Formula; Symmetry; Case; Functional; Remark; Result
LaGdV2O6; No. 123; at 4 GPa; PBE; not the ground state; volume 11.3 Å³/atom
MnIrGa2; No. 123; -; BLYP; doubtful: it includes the strain energy of another functional's geometry; formation energy -0.04 eV/atom
HfZr3S8; No. 215; -; SevenNet-l3i5 (machine-learned potential); -; volume 21.0 Å³/atom
SnGe5Se2Te4; No. 8; -; HSE06@PBE; -; calculated band gap 0.73 eV
W2MoSi6; No. 21; biaxially strained by -0.8% in the (100) plane; PET-MAD-S 1.6 (machine-learned potential); -; "energy relative to the unstrained cell 2.557 meV/atom; mean in-plane stress, positive in tension -3.812 GPa"
L21 Ni2ZnGe; -; -; PET-OMat-S (machine-learned potential); -; bulk modulus 146 GPa
CdInGaSe4; No. 82; biaxially strained by -4.5% in the (110) plane; PBE+SOC; -; hole mass (harmonic mean over directions) 0.226 m_e
Co4MnSbO8; No. 12; -; PBE+U; -; volume 11.5 Å³/atom
W3MoS8; No. 187; -; r2SCAN+D3(BJ)-ATM+SOC; -; volume 18.2 Å³/atom
CaPbTi2O6; Pmm2; -; LAK; doubtful; electron effective mass 1.08 m_e
LaSnPt2; No. 123; -; PBEsol; doubtful; mean Fermi velocity 6.522 10⁵ m/s
Pb6C5Ge; No. 156; -; rev-vdW-DF2; -; density of states within about 0.4 eV of the Fermi level 0.229 states/eV per atom